Simulation summary

According to RPBE, diffusion of the pair of substitutional Mg and a vacancy on Si sites along the (211) twin boundary in C11b MoSi2 (remark: not checked against measurements; may be too low, as the bulk's cell is small) has a segregation energy referenced to the identical defect in bulk MoSi2 (negative values favor segregation) of -2.44 eV. According to RPBE, diffusion of the interstitial C along the coincidence interface of tetragonal MoSi2(110) with N-terminated TiN(111) (matched at 4:9 surface cells, rotated by 0.1°, TiN strained by 0.9% and 0.6%) (remark: the same calculation in r2SCAN missed its lab check; an idealized interface; some host atoms leave their sites in the lowest form) has a segregation energy referenced to the identical defect in bulk MoSi2 (negative values favor segregation) of -3.20 eV.